- In2Ga4As5P (Cm): SevenNet-l3i5 (machine-learned potential) Voigt–Reuss–Hill shear modulus 29.71 GPa, Young's modulus (Voigt–Reuss–Hill average) 75.83 GPa, max. Γ phonon freq. (computed cell) 326.7 cm^-1, energy of mixing ΔE_mix (reference states: InGa2P3 and InGa2As3, both in space group Cm) -1.535 meV/atom, Hill-averaged Poisson ratio 0.276, estimated Vickers hardness (empirical correlation) 4.486 GPa
- AlBSb2 (R3m), neutral Al on the B site, 28-atom simulation cell, with respect to the elemental phases: PBEsol energy of formation -1.65 eV
- (010)-oriented HfTiN surface (Cmmm), 7.5 Å thick film: AM05 (remark: doubtful: it includes the strain energy of another functional's geometry) specific surface energy 2.94 J/m^2
- aluminium (Fm-3m): PBE mean density of states in a window of roughly ±0.2 eV centred on EF 0.388 states/eV per atom, average band velocity magnitude at EF 15.00 10⁵ m/s
- ordered In0.25Ga0.75Se (P3m1), neutral In self-interstitial, 32-atom supercell: PBE+D3(BJ) displacement d_max of the most displaced host atom 0.440 Å
- Sn2PbSi (P2_1/m): PET-MAD-S 1.6 (machine-learned potential) volume per atom 32.7 Å³/atom
- MgCd2ZnTe4 (I-4): PBE+D3(BJ) K0 39 GPa
- (100)-oriented Mg2SnSiN4 surface (I-4), 4.7 Å thick film: PBEsol E_vac − E_CBM 3.59 eV
- Cr3Se4 (C2/m), (001) surface, 16.8 Å film: r2SCAN mean density of states in a window of roughly ±0.2 eV centred on EF 0.262 states/eV per atom, spin polarization near EF 99.15 %, maximum site-projected spin moment 3.657 Bohr magnetons
- (11-20)-oriented Ga4P2AsSb surface (R3m), 8.1 Å thick film: PBE E_vac − E_CBM 3.92 eV
- Sn2Si4C5Ge (Pm): AM05 (remark: doubtful: it includes the strain energy of another functional's geometry) formation energy 0.30 eV per atom
- (100)-oriented RhNiAs surface (P4/nmm), 5.3 Å thick film: PBE (remark: doubtful) mean density of states in a window of roughly ±0.2 eV centred on EF 0.669 states/eV per atom
- TaWMo (Fmm2), (010) surface, 11.5 Å film: PBE vacuum work function 4.65 eV
- (001)-oriented FeB-type zirconium monosilicide surface, 5.3 Å thick film: r2SCAN+rVV10 calculated band gap 0.00 eV [experiment: bulk ZrSi (B27, Pnma): band gap 0 eV (metallic, no gap)]
- RhCo (Amm2): MACE-MPA-0 (machine-learned potential) lowest optical phonon frequency at Γ (imaginary shown as negative) 128.4 cm^-1
- calcium zirconium trioxide (I4/mcm): r2SCAN average electron effective mass 0.84 m_0
- TaMoN2 (P-6): PBEsol a 5.149 Å, c-axis length 5.734 Å, ρ 11.54 g/cc, mean nearest-neighbor separation 2.053 Å, average nearest-neighbor distance around Mo (CN = 3) 2.050 Å
- Mn3Ir (P63/mmc), (0001) surface, 8.0 Å film: WC (remark: doubtful) mean density of states in a window of roughly ±0.2 eV centred on EF 1.165 states/eV per atom
- InN (F-43m), (110) surface, 10.7 Å film: PBE E_vac − E_CBM 4.80 eV [experiment: InN (P63mc): electron affinity 5.8 eV (approximate value)]
- LaBi3 (Pm-3m), (111) surface, 5.8 Å film: r2SCAN (remark: doubtful: it includes the strain energy of another functional's geometry) specific surface energy 0.48 J/m^2
- 4H-stannic sulfide, two-dimensional (2D) nanosheet, N = 2 layers: PBE+D3(BJ) cleavage energy Ecl 0.33 J/m^2
- (0001)-oriented trivanadium tetrasulfide surface (P6_3/m), 4.8 Å thick film: PBEsol mean density of states in a window of roughly ±0.2 eV centred on EF 0.769 states/eV per atom
- SnSSe (P6_3mc), two-dimensional (2D) nanosheet, N = 2 layers: rev-vdW-DF2 (remark: doubtful) E_vac − E_CBM 5.82 eV
- (010)-oriented ZrTi2N3 surface (Immm), 8.8 Å thick film: PBE vacuum work function 2.60 eV
- (100)-oriented Ni2MnGa surface (I4/mmm), 7.5 Å thick film: MACE-MPA-0 (machine-learned potential) specific surface energy 1.79 J/m^2
- rock-salt CsF (Fm-3m), (110) surface, 4.3 Å film: HSE06 ionization potential (IP) 6.65 eV
- MoReS4 (Cm): PBE+D3(BJ) mean density of states in a window of roughly ±0.2 eV centred on EF 0.446 states/eV per atom
- ordered NiGe0.5Si0.5 (Pmc2_1): r2SCAN (remark: doubtful: it includes the strain energy of another functional's geometry) formation energy -0.36 eV per atom
- CoPtGeSi (P21): MACE-MPA-0 (machine-learned potential) lowest optical phonon frequency at Γ (imaginary shown as negative) 73.80 cm^-1
- Sn4As3 (R-3m): LDA mean density of states in a window of roughly ±0.4 eV centred on EF 0.306 states/eV per atom
- ordered Hf0.5Zr0.5Zn (Cmm2): PBE mean density of states in a window of roughly ±0.4 eV centred on EF 0.645 states/eV per atom
- orthorhombic magnesium silicon nitride, Cu on the Mg site, 1-in-8 replacement: PBEsol total spin magnetic moment of the cell 0.999 Bohr magnetons, maximum site-projected spin moment 0.452 Bohr magnetons